compound & case & functional & remark & result \\
\hline
bare Ru(10-10) & reaction [C6H6N]* + MoCl5 → Cl* + [C6H6N]MoCl4* at a full inhibitor layer of aniline (bound by aniline → C6H6N* + ½ H2; 3.3 per nm²), 0.92 nm² cell & optB88-vdW//r2SCAN+rVV10 & not checked against measurements; its electronic state is in doubt; r2SCAN+rVV10's magnetism here may be an artefact & transition-state energy (relative to the separated reactants) -1.22 eV; reaction energy (from the separated reactants to the adsorbed products) -1.60 eV \\
bare Cu(111) & reaction Ru(tmm)(CO)3 → Ru(tmm)(CO)2* + CO* (Ru(tmm)(CO)3 = tricarbonyl(trimethylenemethane)ruthenium) at a full inhibitor layer of 1,2,4-triazole (bound by triazole → C2H2N3* + ½ H2; 5.4 per nm²), 1.48 nm² cell & rev-vdW-DF2//r2SCAN+rVV10 & not checked against measurements; a spectator ligand has slipped on or left its metal; the inhibitors move aside, over an unknown barrier & transition-state energy (relative to the separated reactants) 1.94 eV; activation barrier (from the adsorbed state) 2.35 eV; shift of the transition-state energy by the inhibitor (inhibited less uninhibited surface, each at its best site) 1.99 eV \\
a-SiO2 with a surface OH coverage of 4.1 per nm² & reaction O-H* + Ru(EtCp)2 → O-Ru(EtCp)* + EtCpH (Ru(EtCp)2 = bis(ethylcyclopentadienyl)ruthenium) at a full inhibitor layer of benzoic acid (bound by PhCOOH + OH* → C7H5O2* + H2O; 3.4 per nm²), 1.45 nm² cell & rev-vdW-DF2//r2SCAN+rVV10 & not checked against measurements; from a constrained structure, not a true saddle; one patch of a glass that a learned potential made; the slab has a lower form & transition-state energy (relative to the separated reactants) 6.29 eV; activation barrier (from the adsorbed state) 6.98 eV \\
a-HfO2 with a surface OH coverage of 6.7 per nm² & reaction O-H* + Hf(NMe2)4 → O-Hf(NMe2)3* + HNMe2 (Hf(NMe2)4 = tetrakis(dimethylamido)hafnium) at a full inhibitor layer of (3-aminopropyl)triethoxysilane (bound by APTES + H* → SiC7H18NO2* + C2H6O; 1.7 per nm²), less one molecule per cell,, 1.19 nm² cell & HSE06-D3(BJ)//r2SCAN+rVV10 & not checked against measurements; one patch of a glass that a learned potential made; the reference layer relaxed to a lower form & transition-state energy (relative to the separated reactants) -1.13 eV; activation barrier (from the adsorbed state) 0.38 eV; shift of the transition-state energy by the inhibitor (inhibited less uninhibited surface, each at its best site) 0.92 eV; reaction energy (from the separated reactants to the adsorbed products) -2.04 eV; reaction energy (from the separated reactants to the separated products) -1.57 eV \\
bare W(110) & reaction Hf(MeCp)2Me2 → C14H19Hf* + H* (by C-H scission; Hf(MeCp)2Me2 = dimethylbis(methylcyclopentadienyl)hafnium) at a full inhibitor layer of butanethiol (bound by BuSH → C4H9S* + ½ H2; 6.1 per nm²), 1.48 nm² cell & rev-vdW-DF2//r2SCAN+rVV10 & not checked against measurements; from a constrained structure, not a true saddle; the inhibitors move aside, over an unknown barrier & transition-state energy (relative to the separated reactants) 6.93 eV; activation barrier (from the adsorbed state) 7.36 eV; shift of the transition-state energy by the inhibitor (inhibited less uninhibited surface, each at its best site) 8.99 eV \\
a-MoO3 with 4.1 OH/nm² (Mo native oxide model) & reaction O-[C4H12NSi]* + MoO2Cl2 → O-MoOCl2(O[C4H12NSi])* at a full inhibitor layer of bis(dimethylamino)dimethylsilane (bound by SiMe2(NMe2)2 + H* → SiC4H12N* + C2H7N; 2.0 per nm²), 1.46 nm² cell & optB88-vdW//r2SCAN+rVV10 & not checked against measurements; one patch of a glass that a learned potential made & transition-state energy (relative to the separated reactants) 0.77 eV; activation barrier (from the adsorbed state) 1.52 eV; reaction energy (from the separated reactants to the adsorbed products) -0.60 eV \\
TiN(100) (clean surface) & reaction Ru(tmm)(CO)3 → Ru(tmm)(CO)2* + CO* (Ru(tmm)(CO)3 = tricarbonyl(trimethylenemethane)ruthenium) at a full inhibitor layer of isopropanol (bound by iPrOH → C3H7O* + ½ H2; 5.0 per nm²), less one molecule per cell,, 1.78 nm² cell & optB88-vdW//r2SCAN+rVV10 & not checked against measurements; from a constrained structure, not a true saddle; the top may be a constrained point on the way into the layer & transition-state energy (relative to the separated reactants) 0.69 eV; shift of the transition-state energy by the inhibitor (inhibited less uninhibited surface, each at its best site) 1.26 eV \\
clean Mo(110) & reaction [C3H4F3S]* + MoCl5 → Cl* + [C3H4F3S]MoCl4 at a full inhibitor layer of CF3C2H4SH (bound by CF3C2H4SH → C3H4SF3* + ½ H2; 5.9 per nm²), 1.54 nm² cell & r2SCAN+rVV10 & not checked against measurements; a structure isn't fully relaxed; the top may be a constrained point on the way into the layer & transition-state energy (relative to the separated reactants) 4.01 eV \\
amorphous Al2O3 with a surface F density of 7.2 nm⁻² & reaction Hf(OtBu)4 → Hf(OtBu)3* + OtBu* (Hf(OtBu)4 = tetrakis(tert-butoxo)hafnium), 2.22 nm² cell & rev-vdW-DF2//r2SCAN+rVV10 & r2SCAN+rVV10 missed its lab check on barriers; a higher saddle may lie on the way; an unconfirmed saddle; one patch of a glass that a learned potential made; the slab has a lower form & transition-state energy (relative to the separated reactants) -1.98 eV \\
clean Co(0001) & reaction Ru(EtCp)2 → C14H17Ru* + H* (by C-H scission; Ru(EtCp)2 = bis(ethylcyclopentadienyl)ruthenium) at a full inhibitor layer of butylphosphonic acid (bound by BuPO3H2 → PC4H10O3* + ½ H2; 5.4 per nm²), less one molecule per cell,, 1.47 nm² cell & optB88-vdW//r2SCAN+rVV10 & not checked against measurements & transition-state energy (relative to the separated reactants) 1.40 eV; activation barrier (from the adsorbed state) 2.37 eV; shift of the transition-state energy by the inhibitor (inhibited less uninhibited surface, each at its best site) 1.85 eV; reaction energy (from the separated reactants to the adsorbed products) 1.04 eV \\